Simulation summary

formula & symmetry & case & method & remark & result \\
\hline
(101) surface of α-cristobalite SiO₂ with 4.9 Q³ silanols/nm² & - & band of the Hf-O stretch of O bonded to Hf and Si (mixed with the O-Si stretch of SiH3 bonded to O; one mode per cell) at the reacting site after the step Hf-O-H* + SiH3(NiPr2) → Hf-O-SiH3* + HNiPr2 (earlier: HfCl4 binds at O-H and loses Cl as HCl, then H2O replaces the grafted group's Cl with OH, releasing HCl (three times)), 1.6 nm² cell & rev-vdW-DF2 & such values missed their lab check in r2SCAN+rVV10; the product may have lower forms; less sure, as it couples to atoms that were held & wave number (harmonic) 381 cm-1 \\
Si & - & interstitial Li atom neighboring an interstitial O atom, charge +1, Cs symmetry, local vibrational mode: the 3rd highest of 4, mainly a stretch of O-Li & PBEsol at r2SCAN's lattice & - & harmonic wavenumber for a supercell of 64 lattice sites with single-k-point sampling 560 cm-1 \\
hydrogen-terminated Si-face 4H-SiC(0001) surface (one H on each surface Si) & - & band of the bend of SiH bonded to three C (8 modes per cell) at the reacting site before the step Si-H* + SiMe3(NMe2) → Si-SiMe3* + HNMe2, 1.0 nm² cell & r2SCAN+rVV10 & - & intensity-weighted band center in the harmonic approximation 785 cm-1; harmonic band position after H → D exchange 585 cm-1 \\
hydroxyl-covered (0001) face of alpha-Al₂O₃ with 15.3 bridged OH groups/nm² & - & band of the bend of OH bonded to two Al (the 3rd highest in wavenumber of 3 such; one mode per cell) at the reacting site after the step O-H* + MoF6 → O-MoF5* + HF, 1.4 nm² cell & rev-vdW-DF2 & such values missed their lab check in r2SCAN+rVV10; the product may have lower forms & wave number (harmonic) 780 cm-1 \\
β-Si₃N₄ & #176 & interstitial C atom, charge +4, Cs symmetry, local vibrational mode: the 2nd highest of 2 & RPBE at r2SCAN's lattice & - & wave number within the harmonic approximation 1363 cm-1 \\
monoclinic HfO2 & P21/c & C on O's site next to Y on Hf's site, charge +3, at a 3-fold site of O, C1 symmetry, local vibrational mode: the 2nd highest of 2 & HSE06 at r2SCAN's lattice & its lab check passed, but had no case like this & wave number within the harmonic approximation 1350 cm-1 \\
bare AlN(10-10) & - & band of the Si-N stretch of N bonded to three Al and Si (mixed with the skeletal bend at Al bonded to four N; one mode per cell) at the reacting site after the step SiMe3(NMe2) → SiMe3* + NMe2*, 0.9 nm² cell & r2SCAN+rVV10 & the product may have lower forms & wave number (harmonic) 798 cm-1 \\
GaN & - & Fe incorporated on the Ga sublattice neighboring an interstitial H atom, charge 0, Cs symmetry, local vibrational mode: the 2nd highest of 4, a bend or wag of H across its bond to N & PBEsol at r2SCAN's lattice & - & wave number within the harmonic approximation 875 cm-1 \\
monoclinic ZrO₂ & - & C incorporated on the O sublattice neighboring an interstitial H atom, charge +3, at a 3-fold site of O, C1 symmetry, local vibrational mode: the 4th highest of 5, mainly a stretch of O-C & r2SCAN meta-GGA & its lab check passed, but had no case like this & wave number within the harmonic approximation 950 cm-1; harmonic vibrational wavenumber after ¹²C → ¹³C isotopic substitution of the defect's C 928 cm-1; ¹⁸O-labelled mode wavenumber in the harmonic approximation (label replacing one ¹⁶O at 1.44 Å from the C of the defect) 932 cm-1 \\